Simulation summary

| crystal | system | theory | remark | result |
|---|---|---|---|---|
| O vacancy near the interface of amorphous HfO$_{2}$ on monolayer WS$_{2}$ | 1.1 Å into the amorphous HfO2 from interface 1, total charge +1, reaction: H in the O vacancy → the vacancy + H on a nearby anion | HISS | one path at one site in one model; a lower spin state wasn't relaxed; not checked against measurements | forward reaction barrier 3.10 eV; reverse reaction barrier 0.69 eV; ΔE = E$_{final}$ − E$_{initial}$ 2.41 eV |
| bare Ru(0001) surface | reaction [C4H7O]* + Hf(MeCp)2Me(OMe) → Me* + [C4H7O]Hf(MeCp)2(OMe)* (Hf(MeCp)2Me(OMe) = methoxo(methyl)bis(methylcyclopentadienyl)hafnium) at a full inhibitor layer of butanal (bound by butanal → C4H7O* + ½ H2; 3.8 per nm²), slab cell with a surface area of 1.57 nm² | r2SCAN+rVV10 | not checked against measurements; an unconfirmed saddle | energy of the transition state with respect to the separated reactants 0.72 eV; activation barrier from the adsorbed state 1.56 eV |
| a regular Si-O bond near the interface of Si4O5N2 on Si(001) | 0.7 Å into the Si from interface 1, total charge 0, reaction: Si-O + H2 → Si-H + H-O | HISS + transition-state theory with a kT/h prefactor | one path at one site in one model; not checked against measurements | decadic logarithm of the forward rate constant in 1/s, corrected for zero-point energy, at 125 °C -2.8; decadic logarithm of the forward rate constant in 1/s, corrected for zero-point energy, at 400 °C 3.9; log10 of the backward rate constant in s⁻¹, including ZPE correction, at 125 °C -4.9; log10 of the backward rate constant in s⁻¹, including ZPE correction, at 400 °C 2.6 |
| aqueous conversion of [V(OH)3(H2O)3] (octahedral, triplet) to [V(OH)3(H2O)2] (trigonal bipyramidal, triplet) | water gained or lost referenced to the liquid | r2SCAN-D4/SMD//B3LYP-D4 with no outer waters | not checked against measurements | ΔG° at 25 °C -17.8 kJ/mol |
| XeF$_{2}$/H/Si$_{0.5}$Ge$_{0.5}$(100)-(2×1) with 1 ML H, i.e. one H per surface dimer atom | coverage 0.82 per nm², reacted: split into Xe (unbound), F (on Si) and F (on Ge), 2 Xe-F bonds opened | HSE06-D3//r2SCAN+rVV10 | not checked against measurements; one random arrangement of the alloy; other products may be lower | ΔE$_{ads}$, reactive, from the gas phase (exothermic < 0) -5.94 eV |
| polar orthorhombic (space group No. 29) HfO$_{2}$ with Si on 6.25% of cation sites and uncompensated V_O on 3.12% of the O sublattice | at zero stress, single quasirandom Hf$_{30}$Si$_{2}$O$_{62}$ supercell without domain walls, tensor axes: 1 long axis, 3 along P (P = 0 in fluorite) | r2SCAN+rVV10 | - | clamped-ion contribution to the piezoelectric constant e33 0.53 C/m2; e33 − e33^(0), with e33^(0) the clamped-ion term -2.14 C/m2; clamped-ion elastic stiffness C33 452 GPa |
| Li + Fe system (two neutral atoms in free space) | lowest-energy electronic state found | scalar-relativistic r2SCAN | - | ε$_{HOMO}$(R = 0.07 Å) -3.86 eV; ε$_{HOMO}$(R = 0.1 Å) -3.05 eV; ε$_{HOMO}$(R = 0.125 Å) -5.22 eV; ε$_{HOMO}$(R = 0.15 Å) -5.23 eV; ε$_{HOMO}$(R = 0.2 Å) -5.25 eV; ε$_{HOMO}$(R = 0.25 Å) -5.27 eV |
| pristine W(110) | ordered monolayer of the alkyne C12H5F17 (R-C≡CH → RCC* + ½ H2, R = 1H,1H,2H,2H-perfluorodecyl), coverage 3.54 molecules nm⁻², 1 per surface cell | r2SCAN+rVV10 on rev-vdW-DF2 geometries | not checked against measurements | per-molecule reaction energy ΔE$_{r}$ (from the uncoated surface and gaseous reactant, ΔE$_{r}$ < 0 favorable) -5.09 eV; Φ$_{bare}$ 5.01 eV |
| gas-phase reaction SiMe4 + NH3 → SiMe3(NH2) + CH4 | - | ωB97M(2)//PBE0-D3(BJ) | - | reaction enthalpy ΔH$_{r}$ at T = 298 K -57.0 kJ/mol |
| bare (100)-oriented silicon surface with asymmetric dimers in a primitive (2×2) pattern | C atom (in C2H5; bonded to 3 H and C) of reacted AlEt3 (split into C4H10Al (on Si) and C2H5 (on Si)), adsorbate coverage of 0.85 per nm² | r2SCAN ΔSCF on r2SCAN+rVV10 geometries | not checked against measurements; other products may be lower | C 1s binding energy shift relative to C bonded to 3 H and C in gas-phase AlEt3 -0.76 eV; initial-state part of the C 1s shift (relative to C bonded to 3 H and C in gaseous AlEt3) 0.99 eV; final-state (screening) part of the C 1s shift (relative to C bonded to 3 H and C in gaseous AlEt3) -1.75 eV |
| SiO2 on Si0.75Ge0.25(110) strained to Si | interstitial O (charge 0; 0.3 Å into the Si0.75Ge0.25 from the interface; nearest its centre are O at 0.0 Å, Si at 1.6 Å and Si at 1.6 Å) in a stack | PBEsol on HSE06 geometries | atoms' shifts narrowly missed their lab check; one small model of the interface | defect-induced Si 2p core-level binding energy shift (initial-state approximation, mean of 2 atoms at 1.6 Å from the defect centre) 0.17 eV; initial-state O 1s BE with the defect minus that without it, for one atom 2.5 Å from the defect center -0.03 eV; initial-state O 1s BE with the defect minus that without it, for one atom 2.6 Å from the defect center -0.06 eV; initial-state Si 2p BE with the defect minus that without it, for one atom 3.1 Å from the defect center -0.16 eV; initial-state O 1s BE with the defect minus that without it, for one atom 3.2 Å from the defect center 0.01 eV; initial-state Si 2p BE with the defect minus that without it, for one atom 3.2 Å from the defect center -0.08 eV |
| ZnMe2 adsorbed on hydroxylated monoclinic ZrO2(-111), with 4.5 bridging OH per nm² | coverage 0.75 per nm², intact | rev-vdW-DF2//r2SCAN+rVV10 | not checked against measurements; a bond of the surface opens | ΔE$_{ads}$ (negative means binding) -0.89 eV |
| single Zn-for-Al substitution 4.1 Å under the mixed Al–Co termination of CoAl(110) | - | rev-vdW-DF2 | - | Zn height above the topmost atoms of the clean surface -4.12 angstrom; Δr(Zn) relative to the lattice site 0.00 angstrom; d$_{min}$(Zn–Co) 2.46 angstrom; d$_{min}$(Zn–Al) 2.83 angstrom; Bader effective charge of Zn 0.09 e; largest host-lattice atomic displacement u$_{max}$ 0.02 angstrom |
| a-Ga-Zn-O (cation ratio Ga:Zn = 5:1) | O atom (bonded to 3 Ga; 3.80 Å from the defect) at an O vacancy holding one H (charge -1; as H on metal; the missing O was bonded to 2 Ga and 2 Zn; nearest metals Ga at 1.4 Å, Ga at 1.7 Å, Ga at 2.1 Å, Ga at 3.0 Å and Ga at 3.6 Å) | HSE06 on r2SCAN geometries | such values missed their lab check; a learned potential made the glass; metals trap two of the electrons, and in HSE06 such forms are almost never as stable as charge +1 | C_Q (e²qQ/h) of ¹⁷O 6.07 MHz |
| glassy In$_{2}$O$_{3}$ | In atom (bonded to 6 O at 2.11 to 2.29 Å), defect-free quenched configuration #1 | r2SCAN with semicore states | such values missed their lab check, which had only other elements; a learned potential made the glass; the sign means little, as η is near 1 | ¹¹⁵In quadrupolar coupling constant C_Q 143 MHz |
| fcc Al(111)/O/fcc Al(111) junction with 8 O atoms per nm² | stacking from bottom to top, close-packed rows parallel, leads aligned | r2SCAN | this method missed its lab check; an idealized interface | minimum work of separation 0.87 J m-2 |
| gaseous AlCl3(AsH3) | name: (arsine)trichloroaluminium | ωB97M-V//ωB97X-D3(BJ) | not checked against measurements; DFT may falsely share the charge between the ion's pieces | ionization energy (adiabatic, cation in loosely held pieces) 9.73 eV |
| gas-phase reaction AlMe2(nPr) → AlHMe2 + propene | - | PBE0-D3(BJ) | - | modulus of the imaginary harmonic frequency of the transition structure 614 cm-1; R$_{TS}$(C-H) for bond breaking 1.751 angstrom; R$_{TS}$(Al-C) for bond breaking 2.137 angstrom; d$_{TS}$(Al-H), forming bond 1.669 angstrom |
| gas-phase dissociation SiEtCl → SiCl + C2H5 | - | r2SCAN-D4//ωB97X-D3(BJ) | not checked against measurements | bond strength (BDE, 0 K) 2.68 eV |
| amorphous In-Ga-Zn oxide (In:Ga:Zn = 1:1:2) | Zn atom (bonded to 4 O; 3.13 Å from the defect) at an O vacancy (charge +2; the missing O was bonded to 2 In and 2 Zn; nearest metals Zn at 1.7 Å, In at 2.6 Å, Ga at 3.0 Å, Zn at 3.1 Å and Zn at 3.2 Å) | r2SCAN | such values missed their lab check; a learned potential made the glass; includes a lasting rearrangement of the glass | ⁶⁷Zn quadrupole coupling constant (C_Q) 23.0 MHz; asymmetry parameter η of the electric field gradient tensor 0.76 |
| amorphous InGaZnO_x (In/Ga/Zn molar ratio 2/1/2) | O atom (bonded to 1 In, 1 Ga and 2 Zn; 2.81 Å from the defect) at an O vacancy holding one H (charge -1; as H on metal; the missing O was bonded to 1 In, 1 Ga and 1 Zn; nearest metals Ga at 1.8 Å, Zn at 2.0 Å, In at 2.5 Å, Zn at 3.0 Å and Zn at 3.3 Å) | HSE06 on r2SCAN geometries | such values missed their lab check; a learned potential made the glass; it may ionize in a larger cell; metals trap two of the electrons, and in HSE06 such forms are almost never as stable as charge +1; includes a lasting rearrangement of the glass | C_Q (e²qQ/h) of ¹⁷O -1.78 MHz |
| intermediate in the aqueous cleavage of the B-O bond of B(OH)2-OSi(OH)3 (a cluster model of borosilicate glass) by water (helped by NH3) | 3 further explicit waters, etchant at 1 mol/L, associative path; at this point: adduct | ωB97M-V/SMD//B3LYP-D4 | - | B(central)–O(leaving) Wiberg index 0.77; intrinsic atomic orbital partial charge on the central boron atom 0.87 e; IAO atomic charge on the departing O atom -0.91 e |
| gas-phase reaction HCl + cyclo[OSiH2OSiH2OSiH2] → HOSiH2OSiH2OSiH2Cl | second reactant: a molecular model of a siloxane ring of three Si; surface modeled: silica | PW6B95-D3(BJ)//ωB97X-D3(BJ) | not checked against measurements; part of the path wasn't followed, so the barrier may be higher | enthalpy of activation at 298 K (singlet pathway, from separated reactants) 78.1 kJ/mol |
| dangling bond on a silicon atom with two Si and one O nearest neighbors, in the vicinity of the interface of the Si(001)/SiO$_{2}$/HfO$_{2}$ stack | 0.5 Å into the Si from interface 4, the lower (001) face of Si against SiO2, total charge 0, reaction: Si-H → bare Si + H on a nearby anion | r2SCAN + transition-state theory with a kT/h prefactor | one path at one site in one model; the same calculation in HSE06 missed its lab check | decadic logarithm of the forward rate constant in 1/s, corrected for zero-point energy, at 125 °C -20.2; decadic logarithm of the forward rate constant in 1/s, corrected for zero-point energy, at 400 °C -6.4 |
| tBuCOOH adsorbed on bare Cu(111) | adsorbed without dissociation, 1.14/nm² | rev-vdW-DF2 | - | closest bonding distance of adsorbate O to surface Cu 2.11 angstrom |
| electron-impact fragmentation of AsH$_{2}$(SiH$_{3}$) gas into the anion AsH$_{2}$⁻ and the cation SiH$_{3}$⁺ | - | r2SCAN-D4//ωB97X-D3(BJ) | not checked against measurements | minimum energy thermochemically required for the reaction at 0 K 9.80 eV |
| amorphous InGaZnO4 | Ga atom (bonded to 4 O; 2.92 Å from the defect) at interstitial H (charge +1; as a hydroxyl; nearest metals In at 2.5 Å, In at 2.7 Å, Ga at 2.7 Å, Ga at 2.9 Å and In at 3.1 Å) | r2SCAN | such values missed their lab check; a learned potential made the glass | ⁷¹Ga QCC (C_Q) 15.3 MHz; asymmetry parameter η of the electric field gradient tensor 0.68 |
| gas-phase reaction SnCl2 + NH3 → SnCl(NH2) + HCl | - | ωB97M-V//PBE0-D3(BJ) | not checked against measurements | reaction enthalpy ΔH$_{r}$ at T = 298 K 77.9 kJ/mol; ΔG$_{r}$ at 298 K and 1 bar 78 kJ/mol; ΔG$_{r}$ at 500 K and 1 bar 78 kJ/mol; ΔG$_{r}$ at 700 K and 1 bar 76 kJ/mol |
| bare RuAl(110) | surface Ru atom (bonded to 6 Al and 4 Ru, and to S of the adsorbate; 0.1 Å above the adsorbate-free surface's top heavy atom; one of 2 alike) beside adsorbed atomic S, coverage 1.00 per nm² | RPBE ΔSCF on r2SCAN+rVV10 geometries | its lab check passed, but had no case like this; its calibration, in a metal, may not carry over | Ru 3d5/2 XPS peak position on a Fermi-referenced binding-energy scale calibrated with one measured line 279.00 eV |
| MnP-type RhSi | geometry optimized at the r²SCAN level, axis convention b < a < c | r2SCAN + spin-orbit coupling | - | ρ₀λ product along a (constant mean free path approximation) 109 ×10⁻¹⁶ Ω m²; ρλ along the b axis at constant λ 16.4 ×10⁻¹⁶ Ω m²; (ρ₀λ)_c, constant mean free path 31.6 ×10⁻¹⁶ Ω m²; resistivity scaling figure of merit ρλ (constant-λ approximation, from orientation-averaged σ) 29.4 ×10⁻¹⁶ Ω m² |
| shorted FeCAP made of (001)-oriented Pca21 Hf$_{0.5}$Zr$_{0.5}$O$_{2}$ and W(110) electrodes | 8 cation planes thick, ordered alloy, bcc W strained to fit the film, abrupt single-domain model, polarization counted from cubic fluorite, with W in place of all the outermost cations and 1 O added for each outermost cation at its top interface, polarized away from the top interface, at the interface that the polarization points toward | r2SCAN+rVV10 | not checked against measurements; the film became distorted at an interface | 2D density of Hf(film)···W(electrode) close contacts 15.1 per nm²; shortest distance from a film hafnium atom to an electrode tungsten atom 2.87 angstrom; average length of interfacial contacts between Hf atoms of the film and W atoms of the electrode 3.32 angstrom |
| the gas-phase protolysis HfF4 + HI → HfF3I + HF | - | ωB97M-V//ωB97X-D3(BJ) | this method missed its lab check on activation energies; the saddle lies below the separated products | enthalpy of activation at 298 K (singlet pathway, from separated reactants) 29.2 kJ/mol |